diamond cubic Si [Fd-3m], Au on Si's site next to N on Si's site, charge 0, C3v symmetry; HSE06 at r²SCAN's lattice (remark: the ground state's spin is unsure; another spin is lower in r2SCAN); mean N–Si distance over 3 neighbors of the defect N atom in a 64-site cell with one k-point 1.854 angstrom
4H-SiC [P63mc], vacancy on the C sublattice complexed with a N substitutional on C, 4H polytype, charge state -1, point group Cs; HSE06 at r²SCAN's lattice; average distance between the defect N atom and 3 neighboring Si atoms 1.794 angstrom